{"compound": "ScWC2", "space_group": "#141", "method": "PBEsol", "calculated density [g cm⁻³]": 9.78, "formation energy with respect to competing phases [meV/atom]": 28, "DOS(EF) [per eV per atom]": 0.24}
{"compound": "Sr3Nb4O8Te", "space_group": "P21/m", "method": "PBEsol", "calculated density [g cm⁻³]": 6.03, "formation energy with respect to competing phases [meV/atom]": 28}
{"compound": "Ga15P5Se11", "space_group": "Cm", "method": "r2SCAN+rVV10", "calculated density [g cm⁻³]": 4.82, "E_coh [eV/atom]": 3.60}
{"compound": "ordered Hf0.5Zr0.5", "space_group": "#187", "method": "r²SCAN", "calculated density [g cm⁻³]": 9.77, "formation energy with respect to competing phases [meV/atom]": 31, "E_coh [eV/atom]": 6.02, "DOS(EF) [per eV per atom]": 0.68}
{"compound": "ScZrCoNiAs2", "space_group": "R3m", "method": "r²SCAN", "calculated density [g cm⁻³]": 6.88, "formation energy with respect to competing phases [meV/atom]": 37, "E_coh [eV/atom]": 5.12}
{"compound": "KAsS2", "space_group": "C2/c", "method": "r2SCAN+rVV10", "calculated density [g cm⁻³]": 2.69, "formation energy with respect to competing phases [meV/atom]": 36, "E_coh [eV/atom]": 3.28}
{"compound": "Ta2Se", "space_group": "#12", "method": "r²SCAN", "calculated density [g cm⁻³]": 13.20, "formation energy with respect to competing phases [meV/atom]": 47, "E_coh [eV/atom]": 6.63, "DOS(EF) [per eV per atom]": 0.50}
{"compound": "LaSbTe", "space_group": "#129", "method": "r2SCAN+rVV10", "calculated density [g cm⁻³]": 6.92, "formation energy with respect to competing phases [meV/atom]": -91, "E_coh [eV/atom]": 4.67, "DOS(EF) [per eV per atom]": 0.23}
{"compound": "MgMoB4", "space_group": "#191", "method": "r²SCAN", "calculated density [g cm⁻³]": 5.00, "formation energy with respect to competing phases [meV/atom]": 33, "E_coh [eV/atom]": 5.67, "DOS(EF) [per eV per atom]": 0.16}
{"compound": "Si2BAsO8", "space_group": "P-4", "method": "r²SCAN", "calculated density [g cm⁻³]": 2.92, "formation energy with respect to competing phases [meV/atom]": 104, "E_coh [eV/atom]": 5.75}
{"compound": "Rb2ZnBr4", "space_group": "#11", "method": "r2SCAN+rVV10", "calculated density [g cm⁻³]": 3.87, "formation energy with respect to competing phases [meV/atom]": -14, "E_coh [eV/atom]": 2.94}
{"compound": "Cu6MnTaS8", "space_group": "#115", "method": "r²SCAN", "calculated density [g cm⁻³]": 4.49, "formation energy with respect to competing phases [meV/atom]": 20, "E_coh [eV/atom]": 4.22}